Computed values

Calculations on SrS$_7$O$_{22}$ (P1, No. 1) with r²SCAN+rVV10 yield a lowest optic-mode frequency ω$_{opt}$,min of 22 cm-1, a highest zone-centre vibrational frequency including the LO shift of 1519 cm-1, a total bandwidth of hyperbolic dispersion of 490 cm-1 and a frequency of the softest polar mode of 101 cm-1.
With linear response in PBEsol, we obtain for Sn$_2$LiSb$_2$ (R$\bar{3}$m, No. 166) an electron-phonon coupling constant λ of 0.72.
With r2SCAN meta-GGA, we obtain for KB5C (P4/nmm) a volume of 10.0 Å3/atom.
With DFT (PBEsol), we obtain for ZnTh$_2$ (I4/mcm, No. 140) an electron-phonon resistivity at 300 K of 32.7 uOhm cm.
Calculations on Re$_3$H (P6$_3$22, No. 182) with r2SCAN meta-GGA yield a formation energy from the elements of 0.02 eV/atom.
With DFT (PBEsol), we obtain for Ga$_3$Sr$_3$Si$_2$AsO$_{14}$ (P321, No. 150) a net magnetization of 0.00 Bohr magnetons per atom.
Calculations on CsB$_3$O$_5$ (P2$_1$2$_1$2$_1$, No. 19) (temperature: 300) with Boltzmann equation in PBEsol yield an isotropic average of κ$_{ph}$ at T = 300 K from the Peierls-Boltzmann equation at the PBEsol level of 1.14 W/m·K, a smallest principal value of the PBEsol BTE lattice thermal conductivity tensor at 300 K of 0.79 W/m·K, a ratio of highest to lowest directional lattice thermal conductivity at 300 K from the Boltzmann transport equation with PBEsol of 1.91, a phonon ⟨Γ/ω⟩ at 300 K (PBEsol, BTE) of 4.3 % and a κ$_C$/(κ$_P$ + κ$_C$) at T = 300 K (PBEsol phonon BTE) of 31 %.
With r2SCAN meta-GGA, we obtain for HgPd (Pm$\bar{3}$m, No. 221) a formation energy from the elements of -0.21 eV/atom. In the lab, HgPd (P4/mmm) shows a formation enthalpy of -11.3 kcal/mol, or -0.245 eV/atom.
With r2SCAN meta-GGA, we obtain for SnPdS (P2$_1$3, No. 198) a high-frequency dielectric constant of 27.52.
Calculations on MgLi$_2$SiO$_4$ (I$\bar{4}$, No. 82) (temperature: 300, bands: hse06, doping: 20) with Boltzmann transport at a constant relaxation time (r²SCAN's bands fitted to HSE06's, without spin-orbit coupling) yield a S (n-type, 10²⁰ cm⁻³, 300 K, constant τ) of -68 μV/K, a conductivity effective mass at an electron concentration of 10²⁰ cm⁻³ and 300 K of 0.52 mₑ, a Fermi surface complexity factor at 300 K for an electron concentration of 10²⁰ cm⁻³ of 0.9, an n-type PF_max (300 K, τ = 10 fs) of 2.9 μW/(cm K²), a doping-optimised n-type power factor along the most favourable axis at 300 K for a 10 fs scattering time of 3.1 μW/(cm K²) and an n-type PF_best/PF_worst at 300 K and the optimal doping for the best axis of 1.1.
Calculations on CdI2-type HfSe$_2$ with r²SCAN+D4 yield a smallest principal value of the lattice thermal conductivity tensor at 300 K from the Boltzmann transport equation with r²SCAN of 1.55 W/m·K, a relative coherence contribution to the lattice thermal conductivity at 300 K (BTE, r2SCAN) of 1 %, a mean phonon Γ/ω (r2SCAN+vdW, 300 K) of 2.9 %, a κ$_{lat}$ anisotropy (most conductive over least conductive direction) at T = 300 K in r2SCAN with a dispersion correction of 7.4, a phonon MFP at 50% of cumulative κ$_L$ at 300 K from the Boltzmann transport equation with r2SCAN of 69.8 nm and an isotope-pure κ$_{ph}$ at T = 300 K, averaged over directions (BTE, r2SCAN) of 8.26 W/m·K.
Calculations on LiSCN (Pnma, No. 62) with r2SCAN meta-GGA yield a formation energy from the elements of -0.45 eV/atom.
With HSE06 hybrid DFT, we obtain for BiIBrCl (Pnma, No. 62) a theoretical energy gap of 3.14 eV.
Calculations on Bi8Te3 (R-3m) with r2SCAN meta-GGA yield a plasmonic figure of merit −ε′/ε″ at 633 nm of 0.22, a R at 633 nm of 72 % and a daylight transmittance at a film thickness of 10 nm of 8 %.
Calculations on Pa$_2$CsS$_6$ (Immm, No. 71) with r²SCAN+rVV10 yield a formation energy from the elements of -1.62 eV/atom.
Calculations on Y2O2(CN2) (P-3m1) with r²SCAN+D4 yield a mass per unit volume of 4.29 g/cm^3 and an energy above the convex hull of competing phases of -66 meV atom⁻¹.
With self-consistent phonons (a learned potential corrected by r²SCAN+rVV10, on DFT's structure as the potential relaxed it when warm), we obtain for vacancy-ordered double perovskite PdRb$_2$Br$_6$ a σ^A (300 K, SCPH, r²SCAN+rVV10-corrected ML potential) of 0.25.
Calculations on InCu$_2$CsTe$_3$ (Ama2, No. 40) with r²SCAN+rVV10 yield a volume of 31.2 Å3/atom.
Calculations on Bi$_3$CsO$_5$ (R3m, No. 160) with r2SCAN meta-GGA (remark: without LO-TO splitting) yield a highest phonon wavenumber at q = 0 (without LO–TO splitting) of 530 cm-1.
With HSE06+D3, we obtain for TaKOBr$_4$ (C2, No. 5) a formation energy from the elements of -1.67 eV/atom.
Calculations on CsRbN$_6$ (P4/mbm, No. 127) with r2SCAN meta-GGA yield a net magnetization of 0.00 Bohr magnetons per atom.
With r2SCAN meta-GGA, we obtain for Pt$_4$Th$_3$ (R$\bar{3}$, No. 148) a volume of 22.7 Å3/atom.
With r²SCAN+rVV10, we obtain for Cd2ZnTe3 (Imm2) a net magnetization of 0.00 Bohr magnetons per atom.
Calculations on AgHgAuS2 (P-1) with r²SCAN+rVV10 yield a formation energy from the elements of -0.16 eV/atom.